Calculations on CHCO(ads) → CH(ads) + CO(ads) on Ru(0001) with harmonic transition-state theory on RPBE//rev-vdW-DF2 yield a base-10 logarithm of the forward reaction rate constant in s⁻¹ at 200 °C of 11.1, a base-10 logarithm of the forward reaction rate constant in s⁻¹ at 300 °C of 11.6, a base-10 logarithm of the forward reaction rate constant in s⁻¹ at 400 °C of 11.9 and a log10 of the reverse rate coefficient in s⁻¹ per surface site at 300 °C, for unit coverages of the reacting species of 0.9. With harmonic transition-state theory on rev-vdW-DF2, we obtain for the reaction CHCHCHCHCHO* + O* → CHCCHCHCHO* + OH* on Mo(110) (remark: this method missed its lab check on barriers) a log10 of the forward reaction rate per site in s⁻¹ at unit coverages and 200 °C of -2.3, a log10 of the forward reaction rate per site in s⁻¹ at unit coverages and 300 °C of 0.5, a log10 of the forward reaction rate per site in s⁻¹ at unit coverages and 400 °C of 2.5 and a log10 of the reverse rate coefficient in s⁻¹ per surface site at 300 °C, for unit coverages of the reacting species of 3.8. Calculations on Ir(C<sub>2</sub>H<sub>4</sub>)_ads → Ir_ads + C<sub>2</sub>H<sub>4</sub>_ads on iridium (211) with harmonic transition-state theory on rev-vdW-DF2 (remark: this method missed its lab check on barriers) yield a base-10 logarithm of the forward reaction rate constant in s⁻¹ at 200 °C of 5.2, a base-10 logarithm of the forward reaction rate constant in s⁻¹ at 300 °C of 6.5, a base-10 logarithm of the forward reaction rate constant in s⁻¹ at 400 °C of 7.3 and a log10 of the reverse rate coefficient in s⁻¹ per surface site at 300 °C, for unit coverages of the reacting species of 7.2. With harmonic transition-state theory on rev-vdW-DF2, we obtain for the elementary step CH<sub>3</sub>CH<sub>2</sub>I* + * → CH<sub>2</sub>CH<sub>2</sub>I* + H* on Rh(111) (remark: this method missed its lab check on barriers; a reactant or product has no intact minimum; further bonds break past the saddle) a base-10 logarithm of the forward reaction rate constant in s⁻¹ at 200 °C of 11.8, a base-10 logarithm of the forward reaction rate constant in s⁻¹ at 300 °C of 12.0, a base-10 logarithm of the forward reaction rate constant in s⁻¹ at 400 °C of 12.2 and a log₁₀ of the surface reaction probability per collision from the gas phase at 300 °C of 0.0.